Simulation summary

Crystal, Case, Functional, Remark, Result
C4H4O5²⁻ in aqueous solution, "singlet, protonated at alcohol O; ligand, in any protonation state: L-malate", ωB97M-V/SMD//B3LYP-D4 with no outer waters, -, HOMO energy -9.308 eV; LUMO energy (may be a diffuse state) 1.090 eV; continuum solvation energy -828.4 kJ/mol; dipole moment (about the center of mass) 3.15 D
one extra H2O molecule (intact or dissociated into two OH groups) in low-density a-InGaZnO4 (5.53 g/cm³), "at a site beside a void where it rests at charge 0 as two hydroxyls, with O bonded to Zn at 1.92 Å, In at 2.13 Å, and O bonded to Zn at 1.89 Å, Zn at 1.93 Å", DFT (r2SCAN), "a learned potential made the glass; not checked against measurements, and a related check on crystals missed; one site in one model", energy as two hydroxyls less that as the whole molecule -0.32 eV
reaction SiHCl2* → SiHCl* + Cl* on Si-terminated ZrSi2(021) (axes c < a < b), -, RPBE//rev-vdW-DF2, -, activation barrier from the adsorbed reactant 0.53 eV
Al–acac cleavage in Al(N(CH3)2)(acac)* forming Al(N(CH3)2)* and acac* on the Al/Rh-terminated (110) surface of RhAl, acac: acetylacetonate, optB88-vdW//rev-vdW-DF2, the same calculation in rev-vdW-DF2 missed its lab check; DFT didn't follow the whole path, activation barrier from the adsorbed reactant 1.57 eV
a-InGaZnO (In:Ga:Zn = 2:1:2), "O atom (bonded to 1 In, 1 Ga and 1 Zn; 3.66 Å from the defect) at an O vacancy (charge +2; the missing O was bonded to 2 In and 2 Zn; nearest metals In at 2.4 Å, Zn at 2.7 Å, In at 2.8 Å, Zn at 3.2 Å and In at 3.6 Å)", DFT (r2SCAN), such values missed their lab check; a learned potential made the glass; includes a lasting rearrangement of the glass, quadrupole coupling C_Q of ¹⁷O 3.89 MHz; field-gradient asymmetry η 0.21
a single Co adatom on Ru(0001) with Ta in a quarter of its top layer, -, r²SCAN+rVV10, the added element's arrangement is assumed, distance to the nearest Ru atom (at its lowest site) 2.42 Å; height above the clean surface's outermost atom (at its lowest site) 1.72 Å; Bader charge (at its lowest site) 0.19 e; magnitude of its Hirshfeld spin moment (at its lowest site) 2.31 μB
atomic H coadsorbed with 3.9 preadsorbed C atoms per nm² on Ir(111), surface cell area 1.03 nm², optB88-vdW//rev-vdW-DF2, the same calculation in rev-vdW-DF2 missed its lab check on clean surfaces; the layer rearranges into a lower form than its reference; the search may have missed a lower arrangement of the layer, formation energy (against H2(g)) -0.35 eV; change in adsorption energy from the clean surface (positive if weaker) 0.12 eV
"splitting of cyclo[C(CH2CH3)CH2CH2CH2CH2] into cyclo[C(CH2CH3)CH2CH2CH2CH] and atomic hydrogen on silicon-terminated IrSi(011) (all species adsorbed, axes b < a < c)", -, rev-vdW-DF2, this method missed its lab check, activation barrier from the adsorbed reactant 0.97 eV
Si(111) with a monolayer of H (one on each outermost Si atom), "etch step (*Si)GeH2F → *SiF + GeH2(g) (GeH2 leaving), 1.15 nm² surface cell", r²SCAN+rVV10, this method missed its lab check on barriers; the products lie above the transition state; the saddle covers only part of the step, "activation barrier 1.46 eV; overall barrier (largest rise from any state to a later one, desorption included) 1.66 eV"
porous OSG low-k dielectric (SiCOH) with Si:CH3 = 3:2 (represented by Si27C18O45H54), "reaction Si-O + H2O → Si-OH + H-O of one molecule with one Si-O bond, attack at the Si of one SiO3C1 unit, 1.63 Å bond taken as typical, leaving O shared by 2 Si with a bridging angle of 134°", r²SCAN+rVV10, this method missed its lab check on reaction energies; the glass is a bond-switching model, "free energy of reaction (each gas at 1 bar, 25 °C) 0.39 eV; free energy of reaction (each gas at 1 bar, 400 °C) 1.00 eV; free energy of reaction (each gas at 1 bar, 900 °C) 1.77 eV"
gaseous BMe2(OiPr), name: isopropoxydimethylborane, ωB97X-D3(BJ), -, shortest B-C distance (center to ligand) 1.578 Å; longest B-C distance (center to ligand) 1.588 Å; B-O distance 1.363 Å; C-B-C angle 121 degrees; smallest C-B-O angle 116 degrees; largest C-B-O angle 122 degrees
substitutional Cl at a site 1.8 Å below the Cu(100) surface, -, BEEF-vdW on rescaled rev-vdW-DF2 geometries, "the same calculation in rev-vdW-DF2 missed its lab check on pure metals; metastable, as the impurity lies over 1 eV lower away from the site", "substitution energy (Cl taken from gaseous HCl minus ½ H2, Cu returned to solid Cu) 2.23 eV; segregation energy (from the like site 5.4 Å deep, negative if this site is favored) 0.08 eV"